Calculations on monoclinic HfZr2Ni3PdAs4 (#6) with r2SCAN with spin–orbit coupling (remark: The undoped crystal's own electrons and holes change the coefficient by 10 μV/K or more up to 10²¹ per cm³ at 300 K, up to 10²¹ at 600 K and up to 10²¹ at 900 K, and the second set's often at heavier doping and lower temperature too. Those values, of which some even have their sign reversed, hang on the overlap, and on giving electrons and holes the same relaxation time. r2SCAN can close a real gap. HSE06 gives these bands no gap) yield a S_undoped(300 K) with DOS scattering of 2 μV/K, a S_undoped(600 K) with DOS scattering of 14 μV/K and a S_undoped(900 K) with DOS scattering of 17 μV/K. Calculations on rhombohedral GeSb2Te4 (GST124) (#160) with r2SCAN with spin–orbit coupling (remark: The undoped crystal's own electrons and holes change the coefficient by 10 μV/K or more up to 10¹⁹ per cm³ at 300 K, up to 10²⁰ at 600 K and up to 10²⁰ at 900 K, and the second set's often at heavier doping and lower temperature too. Those values hang on the overlap, and on giving electrons and holes the same relaxation time. r2SCAN can close a real gap. HSE06 gives these bands no gap) yield a S_undoped(300 K) with DOS scattering of -16 μV/K, a S_undoped(600 K) with DOS scattering of -13 μV/K and a S_undoped(900 K) with DOS scattering of -2 μV/K. With r2SCAN with spin–orbit coupling, we obtain for Al2SbAs (I-42d) a S_undoped(900 K) with DOS scattering of -226 μV/K. With r2SCAN with spin–orbit coupling, we obtain for cubic FeSi (iron monosilicide) (#221) (remark: The undoped crystal's own electrons and holes change the coefficient by 10 μV/K or more up to 10²¹ per cm³ at 300 K, up to 10²¹ at 600 K and up to 10²¹ at 900 K, and the second set's often at heavier doping and lower temperature too. Those values hang on the overlap, and on giving electrons and holes the same relaxation time) a S_undoped(300 K) with DOS scattering of 41 μV/K, a S_undoped(600 K) with DOS scattering of 54 μV/K and a S_undoped(900 K) with DOS scattering of 58 μV/K. With r2SCAN with spin–orbit coupling, we obtain for monoclinic LaSe2 (lanthanum diselenide) (#14) (remark: The undoped crystal's own electrons and holes change the coefficient by 10 μV/K or more up to 10¹⁸ per cm³ at 600 K and up to 10¹⁹ at 900 K, and the second set's often at heavier doping and lower temperature too. Those values hang on the gap, and on giving electrons and holes the same relaxation time. r2SCAN usually makes a gap too narrow. HSE06 gives these bands a gap of 0.66 eV) a S_undoped(300 K) with DOS scattering of -533 μV/K, a S_undoped(600 K) with DOS scattering of -240 μV/K and a S_undoped(900 K) with DOS scattering of -142 μV/K. With r2SCAN+U with spin–orbit coupling, we obtain for monoclinic Ba2Ni3O8 (#12) (remark: The undoped crystal's own electrons and holes change the coefficient by 10 μV/K or more up to 10¹⁸ per cm³ at 600 K and up to 10¹⁹ at 900 K, and the second set's often at heavier doping and lower temperature too. Those values hang on the gap, and on giving electrons and holes the same relaxation time. HSE06 gives these bands a gap of 2.23 eV) a S_undoped(600 K) with DOS scattering of 186 μV/K and a S_undoped(900 K) with DOS scattering of 86 μV/K. With r2SCAN with spin–orbit coupling, we obtain for tetragonal InAlSb2 (#122) (remark: The undoped crystal's own electrons and holes change the coefficient by 10 μV/K or more up to 10¹⁸ per cm³ at 900 K, and the second set's often at heavier doping and lower temperature too. Those values hang on the gap, and on giving electrons and holes the same relaxation time. r2SCAN usually makes a gap too narrow. HSE06 gives these bands a gap of 1.15 eV) a S_undoped(600 K) with DOS scattering of -674 μV/K and a S_undoped(900 K) with DOS scattering of -384 μV/K. With HSE06 with spin–orbit coupling, we obtain for BeSnAsP (I212121) a S_undoped(900 K) with DOS scattering of 297 μV/K.